Within r2SCAN+rVV10, Rb$_{2}$PtBr$_{4}$ (I4/mmm, no. 139) is found to have an E$_{f}$ of -1.28 eV/atom.

Within r²SCAN, RbBe$_{2}$PH$_{2}$ (Cmcm, no. 63) is found to have an E$_{f}$ of -0.43 eV/atom.

Within r2SCAN+rVV10, ReOF2 (C2/m) is found to have an E$_{f}$ of -2.00 eV/atom.

Ce$_{6}$RuBr$_{10}$ (P-1, no. 2) was studied in r2SCAN+U, where its E$_{f}$ equals -1.91 eV/atom.

C24H28N4O14 (P1) was studied in r2SCAN+rVV10, where its E$_{f}$ equals -0.45 eV/atom.

ScNi3B2 (Imma) was studied in r²SCAN, where its E$_{f}$ equals -0.56 eV/atom.

Ca3AsBr2Cl (P4/mmm) was studied in r2SCAN+rVV10, where its E$_{f}$ equals -2.15 eV/atom.

Within r2SCAN+rVV10, Y$_{5}$GeSe$_{5}$ (C2/m, no. 12) is found to have an E$_{f}$ of -2.02 eV/atom.

Within r2SCAN+rVV10, Ra$_{4}$Hf$_{3}$S$_{10}$ (I4/mmm, no. 139) is found to have an E$_{f}$ of -2.17 eV/atom.

KNaZn$_{2}$P$_{2}$ (P-3m1, no. 164) was studied in r²SCAN, where its E$_{f}$ equals -0.57 eV/atom.

Within r²SCAN, ZrNiRhAu (Pmmm) is found to have an E$_{f}$ of -0.60 eV/atom.

Within r²SCAN, SrIrPdGa$_{2}$ (I-4m2, no. 119) is found to have an E$_{f}$ of -0.69 eV/atom.